Simulation summary

Task: estimate the RPBE on rescaled r2SCAN geometries result for P trapped at a vacancy of Zr in ZrSi2 [Cmcm] (remark: not checked against measurements).
Answer: log₁₀(N_vac/N_host) for a trapped P fraction of 0.5 at T = 100 °C -32.9, log₁₀(N_vac/N_host) for a trapped P fraction of 0.5 at T = 400 °C -18.3 and log₁₀(N_vac/N_host) for a trapped P fraction of 0.5 at T = 800 °C -11.5

Q: What does r2SCAN+rVV10 on rescaled r2SCAN geometries give for the bound P–vacancy pair, with the vacancy on the Hf site, in cubic HfN (hafnium mononitride) [Fm-3m] (remark: not checked against measurements; the small cell strains the interstitial, raising its energy)?
A: The log₁₀(N_vac/N_host) for a trapped P fraction of 0.5 at T = 100 °C is -35.8, the log₁₀(N_vac/N_host) for a trapped P fraction of 0.5 at T = 400 °C is -20.1 and the log₁₀(N_vac/N_host) for a trapped P fraction of 0.5 at T = 800 °C is -12.9.